Computed values

We ran HSE06-D3(BJ)//r2SCAN+rVV10 with a ωB97M-V cluster correction on the etch step (*O)3GeF + H2O(g) → (*O)2GeF(OH) + *OH (H2O breaking the Ge-O back bond; Ge in place of the reacting Si atom) on α-cristobalite SiO$_2$(101) slab terminated by 4.9 single Si–OH groups per nm² of surface (cell area 1.63 nm²) (remark: r2SCAN+rVV10 missed its lab check on barriers; a higher saddle may lie on the way) and found that its activation barrier (from the adsorbed state) is 1.48 eV, its transition-state energy (relative to the separated reactants) is 0.81 eV and its reverse barrier is 0.82 eV.

When 8L MoSe$_2$ (AbA BcB CaC AbA BcB CaC AbA BcB stacking) (anion positions in capital letters, lowest atomic plane first) is calculated with rev-vdW-DF2 with spin-orbit coupling (remark: not checked against measurements), the share of the conduction band minimum on layer 3 from the bottom is 24 %, the share of the conduction band minimum on layer 4 from the bottom is 9 %, the share of the conduction band minimum on layer 5 from the bottom is 2 %, the share of the conduction band minimum on layer 6 from the bottom is 0.00 %, the share of the conduction band minimum on layer 7 from the bottom is 0.00 % and the share of the conduction band minimum on layer 8 from the bottom is 0.00 %.

We ran ωB97M-V//ωB97X-D3(BJ) on the gas-phase dissociative ionization e⁻ + ReO(OH) → ReO⁺ + OH + 2 e⁻ (remark: not checked against measurements; a ground state's spin is unsure) and found that its thermochemical threshold energy at 0 K is 13.66 eV.

We ran RPBE//rev-vdW-DF2 on the reaction Rh(acac)(cod)* → Rh(cod)* + acac* on Rh(211) (acac: acetylacetonate, cod: 1,5-cyclooctadiene) (remark: this method puts whole depositions too far uphill) and found that its reaction energy (each species adsorbed separately) is -1.52 eV.

We ran HSE06-D3(BJ)//r2SCAN+rVV10 on the reaction O-H* + Ru(dmpd)2 → O-Ru(dmpd)* + Hdmpd (Ru(dmpd)2 = bis(2,4-dimethylpentadienyl)ruthenium) on amorphous MoO3 with 4.1 OH per nm² (a model of molybdenum's native oxide) (1.46 nm² cell) (remark: not checked against measurements; one patch of a glass that a learned potential made) and found that its reaction energy (from the separated reactants to the separated products) is -0.71 eV.

We ran PBEsol ΔSCF on r2SCAN+rVV10 geometries on a Zr atom (in C9H17N2Zr; bonded to 2 N and 5 C, and to N of the surface) of the adsorbed product of the step N-H* + ZrCp(NMe2)3 → N-Zr(C5H5)(NMe2)2* + HNMe2 on β-Si$_3$N$_4$(0001) (6.0 NH$_2$/nm², 6.0 NH/nm²) (surface coverage 0.67 nm⁻²) (remark: not checked against measurements; the product may have lower forms; less sure for a transition metal in a compound) and found that its core-level Zr 3d5/2 binding-energy shift (relative to Zr bonded to 3 N and 5 C in gaseous ZrCp(NMe2)3) is -0.83 eV.

We ran ωB97M-V//ωB97X-D3(BJ) on gaseous NCl2 (name: nitrogen dichloride) and found that its N 2p share of the orbital emptied by vertical ionization is 55 %, its Cl 3p share of the orbital emptied by vertical ionization is 44 % and its root-mean-square radius of the orbital emptied by vertical ionization is 1.5 Å.

When adsorbed BCl$_3$ on clean AlN(10$\bar{1}$0) (not dissociated, surface concentration 1.08E14 cm-2) is calculated with r2SCAN+rVV10 (remark: at best metastable, as a reacted form is lower in r2SCAN+rVV10), the deformation energy of the surface is 0.05 eV, the deformation energy of the adsorbate is 0.07 eV, the interaction energy of the deformed adsorbate and surface is -0.87 eV, the nonlocal dispersion term of the adsorption energy is -0.33 eV, the zero-point energy change on adsorption is 0.01 eV and the highest harmonic wavenumber of the adsorbate is 976 cm-1.

We ran r²SCAN on an O atom (bonded to 4 Ga; to 3 Ga without the defect; 3.43 Å from the defect) at an O vacancy (charge +2; the missing O was bonded to 2 Ga and 1 Zn; nearest metals Zn at 2.2 Å, Ga at 2.3 Å, Ga at 2.6 Å, Zn at 3.3 Å and Zn at 3.5 Å) in a-In–Ga–Zn–O with cation ratio In:Ga:Zn = 1:2:1 (remark: such values missed their lab check; a learned potential made the glass) and found that its quadrupole coupling C_Q of ¹⁷O is 3.91 MHz and its field-gradient asymmetry η is 0.36.

We ran HISS on interstitial O$_2$ in amorphous In-Ga-O (In:Ga = 3:1) (next to a void, where at charge 0 it settles as molecular O$_2$ in the triplet state, both O atoms lacking bonds to metal cations) (remark: a learned potential made the glass; not checked against measurements, and a related check on crystals missed; one site in one model) and found that its transition level below conduction band (0/-2) is 0.74 eV, its transition level below conduction band (0/-1) is 0.56 eV and its transition level below conduction band (-1/-2) is 0.93 eV.

When Mg/Si co-substituted wurtzite AlN with cation-site fractions of 16.7% Mg and 16.7% Si ((0001) film, +2% biaxial strain, one Al$_{32}$Mg$_8$Si$_8$N$_{48}$ SQS, single-domain) is calculated with DFT-LDA (remark: not checked against measurements), the elastic constant C11 is 331 GPa, the elastic constant C12 is 110 GPa, the elastic constant C13 is 108 GPa, the elastic constant C33 is 279 GPa and the elastic constant C44 is 115 GPa.

When HF-mediated Si–N bond breaking with H$_3$O⁺ participation in the Si(NH$_2$)(OH)$_2$-N(SiH$_3$)$_2$ cluster model of SiN_x in aqueous media (3 additional explicit water molecules, 1 M preassociated etchant, associative pathway) is calculated with PBE0-D3(BJ)/SMD//B3LYP-D4 (remark: this method missed its lab check; the change with temperature is unreliable; probably overstates the barrier, as another protonated group would leave first; ωB97M-V's Si-N barriers are far below those from measured etch rates), the log10 of the Eyring rate per bond in s⁻¹ (80 °C, 1 mol/L of preassociated etchant) is 9.3.

When LaScO$_3$ (perovskite) ((111)-oriented film under -2% biaxial strain, space group P21/c, pseudocubic setting with a ≤ b ≤ c) is calculated with r2SCAN+rVV10 (remark: this method missed its lab check; r2SCAN+rVV10 missed a lab check of how strain shifts anatase's soft mode), the soft-mode frequency along a is 152 cm-1, the soft-mode frequency along b is 173 cm-1, the soft-mode frequency along c is 173 cm-1, the soft-mode share of the ionic permittivity along a is 0.52, the soft-mode share of the ionic permittivity along b is 0.27 and the soft-mode share of the ionic permittivity along c is 0.27.

We ran r²SCAN on a Ga atom (bonded to 4 O; 3.02 Å from the defect) at an O vacancy (charge 0; the missing O was bonded to 2 In and 1 Ga; nearest metals Ga at 1.6 Å, In at 1.9 Å, In at 2.4 Å, Ga at 3.0 Å and Ga at 3.4 Å) in a-In-Ga-O (cation ratio In:Ga = 1:2) (remark: such values missed their lab check; a learned potential made the glass) and found that its quadrupole coupling C_Q of ⁷¹Ga is -14.6 MHz and its field-gradient asymmetry η is 0.64.

When an F atom (in C4F3; bonded to C; F-C 1.34 Å) of reacted hexafluorobutadiene (split into 3 × F (on Al and Ru) and C4F3 (on Al and Ru)) on RuAl(110) (clean surface) (surface coverage 1.00 nm⁻²) is calculated with RPBE ΔSCF on r2SCAN+rVV10 geometries (remark: its lab check passed, but had no case like this; other products may be lower), the core-level F 1s binding energy (from the Fermi level, calibrated to one measured line) is 686.21 eV.

We ran harmonic transition-state theory on r2SCAN+rVV10//rev-vdW-DF2 on the reaction chain-C6* → 2 CCC* on Ir(111) (chain-C6: a chain of bare carbon atoms) (remark: the same calculation in rev-vdW-DF2 missed its lab check on barriers) and found that its log10 of the forward rate constant in s⁻¹ (200 °C) is -7.9, its log10 of the forward rate constant in s⁻¹ (300 °C) is -4.2, its log10 of the forward rate constant in s⁻¹ (400 °C) is -1.7 and its log10 of the backward rate constant in s⁻¹ (300 °C, per site at unit coverages) is 0.2.